Simulation summary

formula; space group; case; functional; remark; result
the aqueous cleavage of the Si-O bond of SiH(OSiH3)2-OSiH3 (a cluster model of hydrogen silsesquioxane) by OH⁻; -; 3 further explicit waters, etchant at 1 mol/L, associative path; LC-ωPBE-D3(BJ)/SMD//B3LYP-D4; this method missed its lab check; "Gibbs energy of the reactant complex relative to the separated reactants (25 °C) 43.9 kJ/mol; Gibbs energy of the first transition state relative to the separated reactants (Si-O forms and H transfer, 25 °C) 46.0 kJ/mol; Gibbs energy of the intermediate relative to the separated reactants (adduct, 25 °C) 8.4 kJ/mol; Gibbs energy of the second transition state relative to the separated reactants (Si-O breaks, 25 °C) 36.6 kJ/mol; Gibbs energy of the product complex relative to the separated reactants (25 °C) -6.2 kJ/mol"
Ruddlesden-Popper phase Sr3Ti2O7; -; (001) film clamped to the lattice of SrVO3, space group Ccce, the ideal Ruddlesden-Popper cell's axes a ≤ b; DFT-LDA; the same calculation in PBEsol on the r2SCAN+rVV10 structure missed its lab check; "optical permittivity along a 5.61; optical permittivity along b 5.61; optical permittivity along c 5.23"
α-cristobalite SiO2(101) with 4.9 Si-CH3 per nm²; -; "band of the Si-C stretch of CH3 bonded to Si (mixed with the motion of the slab's own bonds; 8 modes per cell), computational cell 1.6 nm² in area"; r2SCAN+rVV10; "not checked against measurements; less sure, as it couples to atoms that were held"; infrared intensity (per cell, field normal to the surface) 120 km/mol
cobalt disilicide (CoSi2); Fm-3m, No. 225; unsupported 0.75-nm-thick nanosheet with (110) faces, made, thickness: 4 atomic layers, adsorbate: Cl (ordered, top side only), coverage: 5 atoms/nm²; RPBE on rescaled r2SCAN geometries; -; density of states at the Fermi level (per atom of the conductor) 0.624 states/(eV atom)
gas-phase reaction Al(CH3CH(CH2)CH3)3 → Al(CH3CH(CH2)CH3)2(CH3) + CH3CHCH2; -; -; r2SCAN+rVV10//PBE0-D3(BJ); the same calculation in ωB97M-V missed its lab check on main-group barriers; activation enthalpy at 298 K (one step) 129.4 kJ/mol
Si(001)-2×1 with adsorbed H on all spectator sites; -; "band of the Ge-Cl stretch of Cl bonded to Ge (one mode per cell) at the reacting site before the step Cl* + H* → HCl(g) (with one atom from each of two neighbouring top atoms that aren't dimerised (GeH-Cl and GeH-H); each site atom also has an outer H), computational cell 2.4 nm² in area"; DFT (PBEsol); -; harmonic wavenumber 374 cm-1
gas-phase ion-pair formation e⁻ + Si(OMe)(OEt) → Si(OEt)⁺ + OCH3⁻ + e⁻; -; -; PBE0-D3(BJ)//ωB97X-D3(BJ); not checked against measurements; thermochemical threshold energy at 0 K 9.36 eV
AlIr; Pm-3m, No. 221; interstitial O (O_i) diffusion, at the top of the highest barrier on the 3D diffusion pathway, 2 Al and 1 Ir neighboring O; r2SCAN meta-GGA; the real crystal is probably full of vacancies, unlike this ideal one; "shortest O-Al distance 1.73 Å; shortest O-Ir distance 2.12 Å; distance of O from the nearest ideal Al site 1.55 Å; length of O's hop 1.17 Å"